Computed values

We ran r²SCAN+rVV10 on initially bare Ru(10-10), after adsorbing 8.7 S per nm² (0.92 nm² cell) (remark: from a provisional projection; r2SCAN+rVV10's magnetism here may be an artefact) and found that its mean S-Ru ICOHP (added S bonded to 3 Ru) is -3.18 eV and its mean S-Ru bond order ICOBI (added S bonded to 3 Ru) is 0.55.